{"formula": "barium zirconium vanadium oxide BaZrV₂O₈", "sg": "No. 164", "xc": "r2SCAN+rVV10", "V/N [Å^3/atom]": 16.5}
{"formula": "intermetallic TiNbCr₄", "sg": "No. 216", "xc": "DFT-LDA", "enthalpy of formation [eV per atom]": -0.09}
{"formula": "intermetallic HfPd₂Ag", "sg": "No. 139", "xc": "r2SCAN meta-GGA", "ρ_calc [g/cm3]": 12.61, "avg. NN distance rNN [Å]": 2.838, "unit-cell edge length a [Å]": 4.081, "lattice parameter c [Å]": 7.892, "average nearest-neighbor distance at the 12-coordinate Ag site [Å]": 2.854}
{"formula": "NiAs-type aluminium arsenide", "case": "[0001] axis strained by +2%, remaining dimensions unchanged", "xc": "r2SCAN meta-GGA", "lowest Γ-point phonon frequency excluding acoustic modes (imaginary reported as negative) [1/cm]": 146.0}
{"formula": "GaPOTeSe₂", "sg": "No. 1", "xc": "SevenNet-l3i5 (machine-learned potential)", "enthalpy of formation [eV per atom]": -0.60}
{"formula": "KSbO₂", "sg": "No. 15", "xc": "r2SCAN meta-GGA", "B0 [GPa]": 32}
{"formula": "V₂Se₃Te", "sg": "No. 187", "case": "cell parameters taken from Mo₂Se₃Te", "xc": "rVV10", "calculated band gap Eg [eV]": 0.00}
{"formula": "intermetallic Zr₂Al", "sg": "No. 140", "xc": "HISS", "lowest Γ-point phonon frequency excluding acoustic modes (imaginary reported as negative) [1/cm]": 120.6}
{"formula": "intermetallic NiAg₃In₂", "sg": "No. 164", "xc": "PET-OMat-S (machine-learned potential)", "remark": "without LO-TO splitting", "ω_max(Γ) [1/cm]": 151}
{"formula": "Ga2Al2As3Sb", "sg": "C2", "case": "-3% biaxial strain in the (001) plane, other dimensions held", "xc": "r2SCAN+rVV10", "calculated lowest direct bandgap [eV]": 1.210}
{"formula": "intermetallic Pd₄PtAg₄", "sg": "No. 139", "xc": "EAM (force field)", "remark": "without LO-TO splitting", "ω_max(Γ) [1/cm]": 178}
{"formula": "C15b Laves phase MgCu₄Sn", "case": "biaxial ε∥ = +1%, (001) plane", "xc": "r2SCAN+rVV10", "near-Fermi-level density of states (DOS, window half-width ≈ 0.2 eV) [states/eV per atom]": 0.144, "strain-induced change in total energy [meV per atom]": 1.854, "avg. in-plane stress (+ = tension) [GPa]": 2.061}
{"formula": "NaO2F2", "sg": "C2/m", "xc": "GGA-PBEsol", "remark": "without LO-TO splitting", "ω_max(Γ) [1/cm]": 1629}
{"formula": "Sr₂SiS₄", "sg": "No. 40", "xc": "PET-OMAD-S (machine-learned potential)", "lowest Γ-point phonon frequency excluding acoustic modes (imaginary reported as negative) [1/cm]": 40.78}
{"formula": "intermetallic Ru₄Al₃Sn", "sg": "No. 47", "xc": "GGA-PBEsol", "V/N [Å^3/atom]": 14.0}
{"formula": "Hf2Cr3Mn", "sg": "R-3m", "case": "+2.4% uniaxial strain along [11-20]", "xc": "PET-OMat-S (machine-learned potential)", "strain-induced change in total energy [meV per atom]": 4.267, "tension-positive uniaxial stress [GPa]": 4.021}
{"formula": "intermetallic NbNi", "sg": "No. 129", "xc": "HSE03", "calculated band gap Eg [eV]": 0.00}
{"formula": "tin germanide Sn₃Ge₁₁", "sg": "No. 160", "xc": "GGA-PBEsol", "B0 [GPa]": 59}
{"formula": "barium magnesium germanide Ba₂Mg₃Ge", "sg": "No. 166", "xc": "GGA-PBEsol", "V/N [Å^3/atom]": 28.8}
{"formula": "WP", "sg": "P63/mmc", "case": "started as NiAs type", "xc": "GGA-PBEsol", "resistivity–mean free path product in the basal plane [10⁻¹⁶ Ω m²]": 13.07, "c-axis resistivity–mean free path product [10⁻¹⁶ Ω m²]": 7.031, "structural energy difference relative to the Pnma form [meV per atom]": 41.12}
{"formula": "rubidium barium tantalum oxide RbBa₂TaO₅", "sg": "No. 71", "xc": "BLYP", "remark": "doubtful", "CBM effective mass [m0]": 1.39}
{"formula": "Ca₄Zn₄S₅Se₃", "sg": "No. 156", "xc": "r2SCANh", "calculated lowest direct bandgap [eV]": 2.429}
{"formula": "YMnPb", "sg": "P63/mmc", "xc": "PBEsol+DMFT", "calculated band gap Eg [eV]": 0.00}
{"formula": "WRu2Ni", "sg": "P4/mmm", "case": "+2% uniaxial strain along [001], other dimensions held", "xc": "HSE06 hybrid DFT", "near-Fermi-level density of states (DOS, window half-width ≈ 0.2 eV) [states/eV per atom]": 0.344, "average Fermi velocity [10⁵ m/s]": 7.063, "strain-induced change in total energy [meV per atom]": 7.639, "tension-positive uniaxial stress [GPa]": 9.141}